VMoSe3Te (P3m1) was studied in r²SCAN+rVV10, where its largest spin moment on one atom equals 1.176 μB.